Simulation summary

formula & symmetry & system & theory & remark & result \\
\hline
CdZnS2 & #156 & under uniaxial strain of -3.6% in the [0001] direction, other dimensions fixed & Stillinger-Weber (force field) & - & strain energy E_s 14.12 meV atom⁻¹; uniaxial stress σ (positive in tension) -6.016 GPa \\
Ta3Al3C5 & #194 & +0.5% strain applied along the [1-100] axis & MACE-MPA-0 (machine-learned potential) & - & strain energy E_s 0.329 meV atom⁻¹; uniaxial stress σ (positive in tension) 1.876 GPa \\
NaYbS2 & R-3m & +1% uniaxial strain along [0001] & PBEsol & 4f levels left out & strain energy E_s 0.356 meV atom⁻¹; uniaxial stress σ (positive in tension) 0.657 GPa \\
Mg2GeSiO6 & #146 & biaxial ε_∥ = -0.5%, (0001) plane & rigid-ion Morse (force field) & - & strain energy E_s 0.746 meV atom⁻¹; direction-averaged in-plane stress σ_ip (positive for tension) -2.523 GPa \\
In8N5P3 & P3m1 & +1.5% biaxial strain in the (0001) plane & PBE & - & strain energy E_s 3.682 meV atom⁻¹; direction-averaged in-plane stress σ_ip (positive for tension) 2.140 GPa \\
ScTaO4 & P-1 & +1.5% uniaxial strain along [100] & PBEsol & - & strain energy E_s 1.532 meV atom⁻¹; uniaxial stress σ (positive in tension) 3.406 GPa \\
MgGeN2 & #166 & biaxial ε_∥ = +1%, (0001) plane & PBEsol & - & strain energy E_s 3.205 meV atom⁻¹; direction-averaged in-plane stress σ_ip (positive for tension) 5.281 GPa \\
InGaPSb & #160 & biaxial ε_∥ = -1%, (0001) plane & r2SCAN+D3(BJ)-ATM & - & strain energy E_s 2.238 meV atom⁻¹; direction-averaged in-plane stress σ_ip (positive for tension) -1.323 GPa \\
TaMoIn6 & #123 & biaxial ε_∥ = +0.5%, (100) plane & SevenNet-l3i5 (machine-learned potential) & - & strain energy E_s 0.120 meV atom⁻¹; direction-averaged in-plane stress σ_ip (positive for tension) 0.178 GPa \\
NaBaIn2GaP4 & #111 & -4.5% strain applied along the [001] axis & PET-MAD-S 1.6 (machine-learned potential) & - & strain energy E_s 5.989 meV atom⁻¹; uniaxial stress σ (positive in tension) -1.479 GPa \\
TaNb3O8 & Cmmm & +2% biaxial strain in the (001) plane & PBE & doubtful & strain energy E_s 8.971 meV atom⁻¹ \\
NaLi3H4 & #47 & biaxial ε_∥ = +0.75%, (100) plane & SevenNet-0+D3(BJ) (machine-learned potential) & - & strain energy E_s 0.361 meV atom⁻¹; direction-averaged in-plane stress σ_ip (positive for tension) 0.876 GPa \\